{"formula": "BaPCl", "sg": "I4mm", "case": "on the lattice of CaPCl", "xc": "GGA-PBEsol", "mean distance to the nearest neighbour [Å]": 2.531, "mean distance from the Ba site to its 5 nearest neighbours [Å]": 3.058}
{"formula": "MoW3O12", "sg": "Cm", "case": "at 2.5 GPa", "xc": "r2SCAN meta-GGA", "volume [Å³ per atom]": 13.8}
{"formula": "ZrSrO3", "sg": "Pnma", "case": "-1% uniaxial strain along [010]", "xc": "r2SCAN meta-GGA", "lattice constant a [Å]": 5.856, "lattice constant b [Å]": 8.136, "lattice constant c [Å]": 5.818, "density [g/cm³]": 5.436, "mean distance to the nearest neighbour [Å]": 2.180, "shortest distance from Sr to its first shell of neighbours [Å]": 2.516, "measured": "ZrSrO3 (perovskite, Pnma): a = 4.1 Å (on the paper's own axes); unstrained ZrSrO3 (Pnma): density = 5.45 g/cm³"}
{"formula": "rock-salt ScBi", "sg": "Fm-3m", "case": "-0.5% uniaxial strain along [111]", "xc": "PET-MAD-S 1.6 (machine-learned potential)", "lowest optical phonon at the zone centre (negative if imaginary) [cm⁻¹]": 179.4}